Simulation summary

GGA-PBE run on cubic VGe3 [Pm-3n], -0.75% uniaxial strain along [111] (remark: doubtful) finished: spin polarization near the Fermi level = -36.80 %
GGA-PBEsol run on tetragonal Ba2RuNbO6 [P4/mmm] (remark: doubtful) finished: spin polarization near the Fermi level = -24.88 %
GGA-PBE run on Ni2In-type Mn2Sn (remark: doubtful) finished: spin polarization near the Fermi level = -5.33 %
DFT-LDA run on orthorhombic BaSrRu2O6 [Imm2], +2% biaxial strain in the (001) plane, other dimensions held finished: spin polarization near the Fermi level = -1.28 %, average of the two in-plane principal stresses (tension taken as positive) = 7.954 GPa
DFT-LDA run on Fe2Co3Ni3 [P-4m2] finished: spin polarization near the Fermi level = -29.83 %, largest on-site spin moment = 2.567 Bohr magnetons
LAK run on hexagonal W2VN3 [P-6] (remark: doubtful) finished: spin polarization near the Fermi level = 63.76 %, largest on-site spin moment = 1.329 Bohr magnetons
GGA-PBE run on tetragonal ErVO4 (erbium orthovanadate) [I-4m2], on the lattice of ErNbO4 finished: spin polarization near the Fermi level = -97.37 %, largest on-site spin moment = 2.837 Bohr magnetons
optB86b-vdW run on orthorhombic HfVTi2O8 [Cmm2], +1% biaxial strain in the (100) plane, other dimensions held (remark: doubtful) finished: spin polarization near the Fermi level = 91.41 %
GGA-PBEsol run on rhombohedral Mo3Cr3Pb2 [R32] finished: spin polarization near the Fermi level = 22.93 %
GGA-PBEsol run on tetragonal TiVHg [I4mm], on the lattice of ScVHg finished: spin polarization near the Fermi level = 5.40 %, largest on-site spin moment = 0.610 Bohr magnetons
GGA-PBEsol run on tetragonal Hf2NbTiO8 [P-42m] (remark: doubtful) finished: spin polarization near the Fermi level = 54.59 %
GGA-PBEsol run on CuCo2O3 [P3m1], at 16 GPa (remark: doubtful) finished: spin polarization near the Fermi level = -12.09 %